First-principles data

We ran r2SCAN+D3(BJ) on monoclinic Bi₂AsSe₂ (space group C2/m, No. 12) (remark: doubtful: the gap is so narrow that the bands may be inverted) and found that its electron effective mass is 0.16 electron masses.

When orthorhombic AuAgMg₂Se₄ (space group Cmmm, No. 65) is calculated with DFT-HSE06, the theoretical band gap is 0.46 eV.

We ran rev-vdW-DF2 on trigonal Bi₂SbTe₃ (space group P3̄m1, No. 164) (uniaxial strain ∥ [0001]: -4.5%, transverse dimensions constant) and found that its uniaxial stress, positive in tension is -2.524 GPa.

When Sr3In2O4Te2 (space group R-3m) (at 1.5 GPa) is calculated with r2SCAN+D3(BJ) (remark: doubtful: it relaxed to a cell whose proportions differ from the given one's by over 8%), the density of states within about 0.4 eV of the Fermi level is 0.222 states/eV per atom.

When tetragonal Al₆ScCa (space group P4/mmm, No. 123) (+3% equibiaxial strain in (001)) is calculated with DFT-PBEsol, the volume is 18.9 Å³ per atom.

When YSiO (space group R-3m) is calculated with DFT-r2SCAN, the onset of strong absorption (10 per μm) is 2.006 eV, the reflectance at 589 nm is 34.24 %, the refractive index at 589 nm is 3.730, the extinction coefficient at 589 nm is 0.562, the refractive index at 193 nm is 1.772 and the extinction coefficient at 193 nm is 1.606.

We ran PET-OMat-S (machine-learned potential) on orthorhombic Zr₂BN (space group Cmcm, No. 63) and found that its formation energy is -1.28 eV per atom.

We ran PET-OMat-S (machine-learned potential) on PbCdTeSe (space group P4/mmm) and found that its lowest optical phonon at the zone centre (negative if imaginary) is -73.30 cm⁻¹.